Computed values

Fe4IrAl5 [P4/mmm, no. 123], (110) face, 6.1 Å film by PBEsol → density of electronic states g(E) within roughly 0.2 eV on either side of the Fermi level 1.052 states/eV per atom, spin polarization near the Fermi level -60.70 %, largest single-site spin moment (m_max) 1.823 μB
Ta3Ru4Al [P4/mmm, no. 123], (110) face, 4.3 Å film by r2SCAN → density of electronic states g(E) within roughly 0.2 eV on either side of the Fermi level 0.670 states/eV per atom
Pd2Al [I4/mmm, no. 139], (110) face, 14.5 Å film by r2SCAN+rVV10 → density of electronic states g(E) within roughly 0.2 eV on either side of the Fermi level 0.337 states/eV per atom
La2PtPd [R-3m, no. 166], (11-20) face, 6.3 Å film by HSE06 → density of electronic states g(E) within roughly 0.2 eV on either side of the Fermi level 0.502 states/eV per atom
Mg5Pt3 [I4/mcm], (100) surface, 10.2 Å film by PBEsol (remark: doubtful) → density of electronic states g(E) within roughly 0.2 eV on either side of the Fermi level 0.393 states/eV per atom
Ta2WCu [P4/mmm, no. 123], (110) face, 6.9 Å film by PBEsol → density of electronic states g(E) within roughly 0.2 eV on either side of the Fermi level 0.839 states/eV per atom
RuPdAs [F-43m, no. 216], (110) face, 12.1 Å film by HSE06 → density of electronic states g(E) within roughly 0.2 eV on either side of the Fermi level 0.464 states/eV per atom
TiSiNbGe3 [C2, no. 5], (100) face, 8.6 Å film by rev-vdW-DF2 → density of electronic states g(E) within roughly 0.2 eV on either side of the Fermi level 0.577 states/eV per atom
Ta2Ru5As [Pbam], (100) surface, 5.4 Å film by HSE06 → density of electronic states g(E) within roughly 0.2 eV on either side of the Fermi level 0.566 states/eV per atom
CaScPt2Al [I-4m2, no. 119], (100) face, 12.5 Å film by vdW-DF-cx → density of electronic states g(E) within roughly 0.2 eV on either side of the Fermi level 0.566 states/eV per atom
CaLa4Ag5 [P4/mmm, no. 123] by HSE06 → density of electronic states g(E) within roughly 0.2 eV on either side of the Fermi level 0.664 states/eV per atom
Cu2GeTe3 [Imm2], (010) surface, 18.8 Å film by r2SCAN+SOC → density of electronic states g(E) within roughly 0.2 eV on either side of the Fermi level 0.151 states/eV per atom
Ru2PtGa3, (010) slab, about 13 Å thick ({110} on the underlying cubic axes), with Fe for the outermost Ru by PBEsol (remark: doubtful) → density of electronic states g(E) within roughly 0.2 eV on either side of the Fermi level 0.606 states/eV per atom
WSiC2 [R3m] by LDA → density of electronic states g(E) within roughly 0.2 eV on either side of the Fermi level 0.398 states/eV per atom, Fermi velocity averaged over the Fermi surface 3.427 10⁵ m/s
TiNbO4 [I41md], (110) surface, 4.7 Å film by LDA → density of electronic states g(E) within roughly 0.2 eV on either side of the Fermi level 0.631 states/eV per atom
CeCoGe [P4/nmm, no. 129] by r2SCAN → density of electronic states g(E) within roughly 0.2 eV on either side of the Fermi level 1.325 states/eV per atom, spin polarization near the Fermi level 64.84 %, largest single-site spin moment (m_max) 0.747 μB